First-principles data

monoclinic Ag2Pt3Se8 [C2/m] by DFT (r2SCAN) => maximum ρλ over the transport axes 107 ×10⁻¹⁶ Ω m²
tetragonal YRhPdGe2 [P4/nmm] by DFT (r2SCAN) => maximum ρλ over the transport axes 27.1 ×10⁻¹⁶ Ω m²
tetragonal Sc3Au2In [P4/mmm] by DFT (r2SCAN) => maximum ρλ over the transport axes 13.7 ×10⁻¹⁶ Ω m²
tetragonal La12ZnSn3 [P4/mmm] by DFT (r2SCAN) => maximum ρλ over the transport axes 19.8 ×10⁻¹⁶ Ω m², transport spin polarization -1 %
orthorhombic Ag5Se2S [Imm2] by DFT (r2SCAN) => maximum ρλ over the transport axes 29.6 ×10⁻¹⁶ Ω m²
Sc2Nb4Sn3C3 [C2/c] by DFT (r2SCAN) => maximum ρλ over the transport axes 38.8 ×10⁻¹⁶ Ω m²
SrMg8Zn4 [I4/mmm] by DFT (r2SCAN) => maximum ρλ over the transport axes 17.8 ×10⁻¹⁶ Ω m²
orthorhombic Sr2AuGe2Si [Fmmm] by DFT (r2SCAN) => maximum ρλ over the transport axes 133 ×10⁻¹⁶ Ω m²
Ni2Cu3Al3 [P-62m] by DFT (r2SCAN) => maximum ρλ over the transport axes 13.0 ×10⁻¹⁶ Ω m²
Ba4SbP [P4/mmm] by r2SCAN+rVV10 => maximum ρλ over the transport axes 41.4 ×10⁻¹⁶ Ω m²
rhombohedral ZnGeAsP [R3m] by DFT (r2SCAN) => maximum ρλ over the transport axes 857 ×10⁻¹⁶ Ω m²
orthorhombic Ca6Pd5Sn [Immm] by DFT (r2SCAN) => maximum ρλ over the transport axes 24.6 ×10⁻¹⁶ Ω m²